melilite-type MgSr2Ge2O7 by HSE06 -> V/N 14.9 Å3/atom
SnAu2Lu2 in #127 by r2SCAN -> V/N 22.2 Å3/atom
SrZn7O8 in Cm by HSE06 -> formation energy per atom -1.62 eV per atom
V5Nb3 in #65, (010)-oriented surface, slab: large by r2SCAN -> DFT-r2SCAN adsorption energy of atomic oxygen -2.857 eV
AgCdAlTe3 in Cm by DD-r2SCANH with spin-orbit coupling -> calculated band gap 1.51 eV
Bi4Sm5Te in #87 by r2SCAN+rVV10 -> crystal density 8.81 g/cm³, decomposition energy ΔE_d (compound minus competing phases) 0 meV atom⁻¹, N(E_F) 0.23 per eV per atom
In2Ti2N in #166 by r2SCAN -> crystal density 6.84 g/cm³, decomposition energy ΔE_d (compound minus competing phases) 35 meV atom⁻¹, cohesive energy (E_coh) 4.72 eV per atom, N(E_F) 0.56 per eV per atom
AgHoTe2 in #113 by HSE06 (remark: 4f levels left out) -> calculated minimum direct energy gap 1.49 eV, calculated E_gap with SO coupling 1.37 eV